Computed values

bare Co(0001), surface Co atom (bonded to 12 Co; 1.9 Å below the surface's top heavy atom; one of 16 alike)
functional: r2SCAN on r2SCAN+rVV10 geometries
Bader charge on Co in the ground state: 0.02 e
Bader charge on Co in the core-hole state, including the charge of the hole: -0.08 e
ground-state spin moment on the cobalt atom: 1.80 Bohr magnetons
local spin moment of Co in the presence of the core hole: 0.50 Bohr magnetons